Computed values

With HSE12s, we obtain for a (010) slab of calcium zinc arsenide (CaZnAs) [C2/m] (t$_{film}$ = 6.3 Å) a calculated band gap of 0.53 eV.
With HSEsol+SOC, we obtain for a (100) slab of Ag$_5$F$_3$Br$_2$ [C2/m] (t$_{film}$ = 10.3 Å) a calculated band gap of 1.40 eV.
Calculations on a (100) slab of Ag-Al compound Ag$_2$Al [C2/m] (t$_{film}$ = 19.8 Å) with HSE06 hybrid DFT yield a calculated band gap of 0.00 eV.
Calculations on the Ti-V-Ru-Ni compound TiV$_3$Ru$_8$Ni$_4$ [I4/mmm] with HSE06 hybrid DFT yield a calculated band gap of 0.00 eV.